With HSE06, we obtain for a gold interstitial defect (Au_i) in amorphous SiN1.333 (site average) (remark: this method failed its lab check in oxides; a learned potential made the glass) a transition level above valence band (+1/-1) of 2.32 eV and a transition level below conduction band (+1/-1) of 1.89 eV. With HSE06, we obtain for hydrogen on the oxygen site (H_O) in amorphous Al2MgO4 (site average) (remark: this method failed its lab check; a learned potential made the glass; often metastable) a transition level above valence band (+1/0) of 4.93 eV and a transition level below conduction band (+1/0) of 0.24 eV.